DFT results

We ran GGA-PBEsol on substitutional Cd on the Al site in AlAu (P3̄1m, #162) (1 out of 18) and found that its substitution energy E_sub is 0.86 eV. When substitutional Cl on the Te site (next to 3 Bi and 3 Sb) in BiSb₃Te₃ (C2/m, #12) (1 out of 18) is calculated with HSE06+D3(BJ) (remark: doubtful: it includes the strain energy of another functional's geometry), the substitution energy E_sub is -0.22 eV. We ran PET-MAD-S 1.6 (machine-learned potential) on Se substituting for Te in Hf5Te4 (I4/m) (1 in 12) and found that its substitution energy E_sub is -0.64 eV. When substitutional Ti on the Te site (4-fold site) in digallium pentatelluride (I4/m, #87) (1 out of 40) is calculated with DFT-LDA (remark: doubtful: it includes the strain energy of another functional's geometry), the substitution energy E_sub is 0.70 eV. We ran PET-OMAD-S (machine-learned potential) on substitutional Be on the B site (5-fold site) in magnesium tetraboride (Pnma, #62) (1 out of 32) and found that its substitution energy E_sub is 1.29 eV. When substitutional Sc on the Ti site in Ir₆Ti₂B (Fm3̄m, #225) (1 out of 8) is calculated with HSE, the substitution energy E_sub is -0.67 eV. When La substituting for Ba (11-fold site) in Ba2InTe4 (P21/m) (1 in 8) is calculated with GGA-PBEsol (remark: doubtful), the substitution energy E_sub is 0.43 eV. When substitutional B on the C site (site 2 of 8) in WSi₇C₈ (Pm, #6) (1 out of 16) is calculated with OFR2 (remark: doubtful: it includes the strain energy of another functional's geometry), the substitution energy E_sub is 1.08 eV.